First-principles data

With r²SCAN+U, we obtain for NiWO4 (P2/c) a lowest optical phonon frequency ω_opt(Γ) of 99 cm⁻¹.

Calculations on K3Fe2Co10As36 (P-1) with r2SCAN yield a V/N of 16.8 Å^3/atom.

With r2SCAN, we obtain for a stannite-type Cu₂ZnSiTe₄(001) slab an E_surf of 0.38 J/m2.

Calculations on a monoclinic SrBiO₃(010) slab (against: water) with band alignment in G0W0 (on r²SCAN's bands) yield an E_CBM − E(H⁺/H₂) at pH 7 (G0W0, vacuum energy scale) of -0.17 eV, an E(O2/H2O) − E_VBM (G0W0, pH 7) of 0.17 eV and a limiting overpotential available for photocatalytic splitting of neutral water from G_0W_0 band edges of -0.17 eV.

With r2SCAN, we obtain for KNi9Ge4 (I4/mcm) an elastic shear modulus of 51 GPa and a Young modulus of 138 GPa.

With r²SCAN+rVV10, we obtain for Ba₄La₃H₁₇ (R-3) a bulk modulus B of 40 GPa.

With HSE06, we obtain for BeAl₂SiN₄ (I-4) a calculated smallest direct gap of 4.68 eV.

With r2SCAN, we obtain for Zr₄C₃H₂ (R-3m) a magnetization M of 0.00 Bohr magnetons per atom.

Calculations on a EuB₂O₄(110) slab (C2/c) with r2SCAN yield an E_surf of 0.55 J/m2.

With r2SCAN, we obtain for OsIr₃Al₅ (I4mm) a bulk modulus B of 230 GPa.

Calculations on TiFe₅Si₂ (R-3m) with r2SCAN yield a maximum local moment m_max of 2.83 Bohr magnetons, a magnetization of 0.53 T, an absolute spin polarisation at the Fermi level of 93 % and an energy change from FM to the most stable non-FM ordering of 4.7 meV per magnetic atom.

Calculations on Ca₂Sb (I4/mmm) with r²SCAN+rVV10 yield a density of 3.59 g/cc, a formation energy with respect to competing phases of -3 meV per atom and an atomization energy per atom of 3.47 eV/atom. Experimentally, Ca2Sb (I4mm) has a density of 3.65 g/cm³ (single crystal).

Calculations on Ca₂ErTaO₆ (Pc) with HSE06 yield an electronic contribution to the dielectric constant of 3.73, a lowest optical phonon frequency ω_opt(Γ) of 68 cm⁻¹ and a frequency of the highest optical mode at the Γ point (LO–TO splitting included) of 766 cm⁻¹.

With r2SCAN, we obtain for HfGa₂Al (P-3m1) a bulk modulus B of 108 GPa.

Calculations on SrThNi₄Ge₂As₂ (P4/mmm) with r2SCAN yield a V/N of 17.4 Å^3/atom.

With r²SCAN+U, we obtain for YBi₁₁W₄Te₄O₄₂ (P1) a bulk modulus B of 91 GPa.

With r2SCAN, we obtain for a FeRh₃Zn₂(10-13) slab (P-3m1) an E_surf of 2.16 J/m2.

Calculations on GeSi38BC39As (P1) with r2SCAN yield a formation energy with respect to competing phases of 41 meV per atom.

Calculations on the (012) surface of MgZnO2 (Pmmn) with r2SCAN yield an E_surf of 0.95 J/m2.

With r2SCAN, we obtain for WAlSi (Fdd2) a density of 9.33 g/cc, a formation energy with respect to competing phases of 21 meV per atom, an atomization energy per atom of 5.64 eV/atom and a DOS(E_F) of 0.42 per eV per atom.

With r2SCAN, we obtain for Sc₉Co₃Sn₄ (Pm-3m) a V/N of 20.2 Å^3/atom.

Calculations on Zr₂O₃ (P-4m2) with r2SCAN yield a formation energy from the elements of -3.39 eV/atom.

Calculations on Ta₂Nb₃O₁₁Cl₂ (Amm2) with r²SCAN+D4 yield an exfoliation energy of 8.6 meV/Å^2.

Calculations on Ti2Mo2Al (R-3m) with r2SCAN yield a magnetization M of 0.00 Bohr magnetons per atom.

With r²SCAN+rVV10, we obtain for Cd₄S₃Cl₂ (I-4m2) a density of 4.42 g/cc and an atomization energy per atom of 2.85 eV/atom.

With r2SCAN, we obtain for KBaScPoO₆ (P4/nmm) a formation energy from the elements of -2.29 eV/atom.

With r²SCAN+rVV10, we obtain for Cs₂InBTe₅ (Pc) a V/N of 40.4 Å^3/atom.

Calculations on InGaSb₂ (Pna2₁) with QSGW yield a minimum direct band gap (QSGW) of 0.61 eV. Measurements on Ga0.5In0.5Sb (alloy, F-43m) find a band gap of 0.34 eV.

With r²SCAN+U, we obtain for KNi₂AlO₆ (P-31m) a bulk modulus B of 73 GPa.

Calculations on the V_O[0] defect in BaNiO₃ (R-3m) with r2SCAN yield a change in net magnetic moment per vacancy of 2 Bohr magnetons.

Calculations on the (102) surface of MgNiN (P42/mmc) with r2SCAN yield an E_surf of 1.34 J/m2.

Calculations on MoTeSe (P6₃mc) with r²SCAN+rVV10 yield a formation energy from the elements of -0.51 eV/atom.